Calculated properties

## Al at the coincidence interface of Rh(111) with Si-terminated 3C-SiC(111), most stable site, one solute atom per 0.75 nm², matched at 4:3 surface cells, rotated by 30°, SiC strained by 0.7% and 0.7%
r2SCAN results
remark: an idealized interface, with no sites tried inside the SiC
shortest Al-Rh distance from the solute: 2.62 Å
Bader charge of the Al solute: 2.11 e
Voronoi volume of the Al solute: 13.6 Å³